crystal, system, theory, remark, mean magnitude of the nuclear quadrupole coupling constant C_Q of ²H over the 5 sites bonded to 3 In [MHz], mean magnitude of the nuclear quadrupole coupling constant C_Q of ²H over the 8 sites bonded to 1 In and 1 Ga [MHz]
a-InGaO (In:Ga = 2:1), H on metal at an O vacancy holding one H (charge +1), LAK on r2SCAN geometries, "such values missed their lab check, which had only other elements; a learned potential made the glass; some sites aren't minima in HSE06; some sites include a lasting rearrangement of the glass", 0.038, 0.064